According to rev-vdW-DF2, α-quartz SiO₂ (remark: not checked against measurements) has an E_f of -2.9 eV atom⁻¹. In experiments on it, the formation enthalpy is -911 kJ/mol, or -3.15 eV/atom (α quartz, 298.15 K). According to r2SCAN+rVV10//rev-vdW-DF2, Magnéli phase Ti6O11 (P-1) (remark: not checked against measurements; has imaginary modes; open d shells are described poorly without a U; a lower electronic state may exist) has an E_f of -3.4 eV atom⁻¹. In the lab, Ti6O11 (P-1) shows a formation enthalpy of -5248.1 kJ/mol (298 K).